First-principles data

Within r2SCAN+rVV10, a full inhibitor layer of butylphosphonic acid (bound by BuPO3H2 + H* → PC4H10O3* + H2) on Si(100)-(2×1), with one H on each dimer atom (1.18 nm² cell, 5.1 molecules per nm²) (remark: this layer may not form) is found to have a slab E_HOMO (vacuum level = 0) of -4.54 eV and a conduction-band edge of the slab with respect to the vacuum level of -2.98 eV. atomic O adsorbed on α-cristobalite SiO2(101) with 4.9 F per nm² (coverage 0.61 per nm²) was studied in rev-vdW-DF2//r2SCAN+rVV10 (remark: not checked against measurements; a bond of the surface opens), where its electronic adsorption energy ΔE_ads, exothermic negative equals -1.44 eV and its ΔE_ads relative to ½ O2(g) equals 1.64 eV. Within transition-state theory on r2SCAN+rVV10, dichlorobis(cyclopentadienyl)hafnium adsorbed on non-crystalline Ta2O5 with 4.7 surface OH groups per square nanometer (1.27 nm² cell) (remark: not checked against measurements; one patch of a glass that a learned potential made; the slab has a lower form) is found to have an activation energy for molecular desorption from the Arrhenius equation at 250 °C of 1.37 eV, a log10 of the prefactor of molecular desorption in s⁻¹ at 250 °C of 18.3, a log10(k_des/s⁻¹) for molecular desorption at 150 °C of 2.0, a log10(k_des/s⁻¹) for molecular desorption at 250 °C of 5.1, a log10(k_des/s⁻¹) for molecular desorption at 350 °C of 7.2 and a log10(k_des/s⁻¹) for molecular desorption at 450 °C of 8.7. Within transition-state theory on optB88-vdW//r2SCAN+rVV10, the reaction O-H* + Ru(tmm)(CO)3 → O-Ru(CO)3(tmm·H)* (Ru(tmm)(CO)3 = tricarbonyl(trimethylenemethane)ruthenium) at a full inhibitor layer of aniline (bound by aniline + OH* → C6H6N* + H2O; 2.7 per nm²), less one molecule per cell, on non-crystalline TiO2 with 4.1 surface OH groups per square nanometer (1.46 nm² cell, gas at 10 Pa) (remark: not checked against measurements; an unconfirmed saddle; one patch of a glass that a learned potential made; the product can fall back, so it assumes a further step that takes 1 s; with estimated vibrations) is found to have a base-10 logarithm of the per-site net rate in s⁻¹ at 150 °C, assuming no competing reactions of -2.4, a base-10 logarithm of the per-site net rate in s⁻¹ at 250 °C, assuming no competing reactions of -4.0 and a base-10 logarithm of the per-site net rate in s⁻¹ at 350 °C, assuming no competing reactions of -5.5.